First-principles data

compound & case & theory & remark & ¹⁷O quadrupolar coupling constant C_Q [MHz] \\
\hline
amorphous InGaZnO4 (cooled at 3 K/ps) & O atom (bonded to 2 Ga and 1 Zn; 2.81 Å from the defect) at an O vacancy holding two H (charge +2; as one H on metal and a hydroxyl; the missing O was bonded to 1 In, 1 Ga and 2 Zn; nearest metals Ga at 1.9 Å, Zn at 2.1 Å, Zn at 2.5 Å, In at 2.6 Å and Ga at 3.5 Å) & HSE06 on r²SCAN geometries & such values missed their lab check; a learned potential made the glass; includes a lasting rearrangement of the glass & 4.18 \\